Q: What does PBEsol on r2SCAN geometries give for the recoil ejection of SiF from the surface of F/Si(111) with one F atop every surface Si atom (kick along the outward normal to the group SiF as a whole, which has 3 Si-Si bonds to the surface and whose Si lies 1.61 Å below the highest atom, 1.15 nm² cell at 0 K) (remark: the same calculation in r2SCAN missed its lab check on differences between elements' cohesive energies)?
A: The frozen-atom removal energy (to take neutral SiF far away with every atom frozen) is 5.89 eV.